At the ωB97M-V//ωB97X-D3(BJ) level, the gas-phase ligand exchange Al(CH3CH(CH3)O)(CH3)2 + BH3 → AlH(CH3)2 + BH2OCH(CH3)2 (remark: not checked against measurements) shows an enthalpy change from reactants to products at 298 K of -15.3 kJ/mol, a Gibbs free energy of the products relative to the reactants at 100 °C and 1 bar of -19.0 kJ/mol, a Gibbs free energy of the products relative to the reactants at 200 °C and 1 bar of -20.4 kJ/mol, a Gibbs free energy of the products relative to the reactants at 300 °C and 1 bar of -21.9 kJ/mol and a Gibbs free energy of the products relative to the reactants at 400 °C and 1 bar of -23.4 kJ/mol. At the r2SCAN+rVV10 level, a surface O atom (bonded to 2 Si; 2.7 Å below the surface's top heavy atom; one of 4 alike) of low-cristobalite SiO2 (101) facet carrying trimethylsilyloxy groups at 2.4/nm² and OH at 2.4/nm² (remark: one of several forms of this termination) shows a d_min(O–Si) of 1.61 Å and a length of the longest oxygen–silicon bond of 1.67 Å. At the PBE0-D3(BJ) level, the gas-phase reaction Zn(NMe2)(OiPr) → Zn(OiPr) + NMe2 shows a Zn-N bond distance to the departing ligand in the reactant complex of 1.787 Å, a total Wiberg-Mayer bond index to the leaving ligand of 0.54, a relaxed force constant of the bond that breaks of 369 N/m, a net charge on the dissociating ligand in the undissociated reactant from Bader analysis of -0.52 e and an electronic dissociation energy to frozen fragments of 281 kJ/mol. According to B2GP-PLYP-D3(BJ)//ωB97X-D3(BJ), the gas-phase dissociative electron attachment e⁻ + PH(NH2) → PH + NH2⁻ (remark: not checked against measurements; a structure keeps a stray imaginary mode) has a thermochemical threshold at 0 K of 2.60 eV. According to HSE06 on r2SCAN geometries, an O atom (bonded to 1 In, 1 Ga and 2 Zn; 2.18 Å from the defect) at interstitial H (charge -1; as a hydroxyl; nearest metals Zn at 2.4 Å, Zn at 2.5 Å, Zn at 2.8 Å, In at 2.9 Å and Ga at 2.9 Å) in non-crystalline In–Ga–Zn oxide with [In]:[Ga]:[Zn] = 1:3:2 (remark: such values missed their lab check; a learned potential made the glass; metals trap two of the electrons, and in HSE06 such forms are almost never as stable as charge +1) has a ¹⁷O C_Q of 4.92 MHz. According to rev-vdW-DF2, solid In(OtBu)3(C2H7N) (C2H7N has SMILES CNC) (molecular crystal, P21/c, Z = 4 per primitive cell, hypothetical packing taken from the Ga analogue, ordered model of a disordered structure) (remark: the real compound may be bridged, and far less volatile) has a mean bond length ⟨d(In–O)⟩ of 2.054 Å, a mean bond length ⟨d(In–N)⟩ of 2.254 Å, a shortest intermolecular d(O···H) of 1.81 Å, a shortest intermolecular d(O···N) of 2.85 Å, a shortest intermolecular hydrogen–hydrogen contact distance of 2.16 Å and a shortest intermolecular d(In···N) of 4.16 Å. According to ωB97M-V//ωB97X-D3(BJ), electron-attachment-induced NH2 loss from gas-phase RuF3(NH2) giving RuF3⁻ (remark: not checked against measurements; a ground state's spin is unsure) has a thermochemical threshold at 0 K of -0.71 eV. According to harmonic transition-state theory on optB88-vdW//rev-vdW-DF2, the reaction C2H5* → CH3* + CH2* on Al/Ir-terminated IrAl(110) (remark: the same calculation in rev-vdW-DF2 missed its lab check on barriers) has a log10 of the rate constant of the forward reaction in s⁻¹ at 200 °C of -4.6, a log10 of the rate constant of the forward reaction in s⁻¹ at 300 °C of -1.6, a log10 of the rate constant of the forward reaction in s⁻¹ at 400 °C of 0.5 and a log10(k_rev/s⁻¹) at 300 °C, per site at unit coverages of 1.3. At the r2SCAN+rVV10 level, AlMe3 adsorbed on hydroxylated monoclinic HfO2(001), with 7.6 bridging OH per nm² (molecularly adsorbed at 0.95 per nm²) shows a net QTAIM charge of the adsorbate of 0.10 e and an adsorbate-induced shift of the vacuum level of 0.16 eV. According to transition-state theory on r2SCAN+rVV10, the reaction SiH2Cl2(g) → SiH2Cl* + Cl* (dissociative adsorption) at neighbouring atoms of two dimers in one row (bare Ge and bare Ge) on otherwise H-covered Si(001)-2×1 (2.36 nm² cell) (remark: this method missed its lab check on barriers; a barrierless path may exist) has a common logarithm of the barrier-crossing frequency per free site, in s⁻¹, from the gas at 1 Torr and 400 °C of 2.4, a common logarithm of the barrier-crossing frequency per free site, in s⁻¹, from the gas at 1 Torr and 600 °C of 2.2, a common logarithm of the barrier-crossing frequency per free site, in s⁻¹, from the gas at 1 Torr and 800 °C of 2.1, a common logarithm of the barrier-crossing frequency per free site, in s⁻¹, from the gas at 1 Torr and 1000 °C of 2.1, a lg(k/s⁻¹), adsorbed state → TS, at 400 °C of 10.5 and a lg(k/s⁻¹), adsorbed state → TS, at 600 °C of 10.8. At the scalar-relativistic ωB97M-V level, a single gas-phase pair of neutral P and Hf atoms (lowest state found, referenced to the free atoms) (remark: not checked against measurements) shows a pair interaction energy at an interatomic distance of 0.6 Å of 827.3 eV, a pair interaction energy at an interatomic distance of 0.7 Å of 486.3 eV and a pair interaction energy at an interatomic distance of 0.8 Å of 302.0 eV. At the HSE06-D3(BJ)//r2SCAN+rVV10 level, bis(cyclopentadienyl)dihydridomolybdenum adsorbed on OH-terminated amorphous TiO2 (4.1 OH nm⁻²) (surface cell area 1.46 nm²) (remark: not checked against measurements; one patch of a glass that a learned potential made) shows an adsorption energy for molecular (undissociated) adsorption, negative if favorable of -1.59 eV. At the ωB97M-V//ωB97X-D3(BJ) level, gaseous SiFClI2 (name: chlorofluorodiiodosilane) shows an I 5p weight in the hole orbital created by vertical ionization of 98 % and an rms radius of the orbital vacated by ionization without geometry relaxation of 2.5 Å. At the rev-vdW-DF2 level, Cu(111) with adsorbed HF and no other surface species or termination layer (molecularly adsorbed at 1.14 per nm²) (remark: the same calculation in r2SCAN+rVV10 missed its lab check) shows an adsorption energy E_ads (negative = exothermic) of -0.15 eV. According to DD-PBE0 on r2SCAN geometries, an extra Co atom in porous organosilicate glass (SiCOH) with two methyl groups to three Si (charge +2, Fermi level at mid-gap, mean over cells' lowest sites) (remark: not checked against measurements; the glass is a bond-switching model) has a dissolution energy with respect to a free Co atom of -1.37 eV. At the r2SCAN+rVV10 level, aniline adsorbed on Si(111), with one CH3 on each top Si atom (molecularly adsorbed at 0.87 per nm²) shows an E_def(surface) of 0.01 eV, a ΔE_def of the adsorbate of 0.00 eV, an interaction energy of the strained adsorbate and surface in the distortion/interaction analysis of -0.45 eV and an E_c^nl contribution to E_ads of -0.28 eV.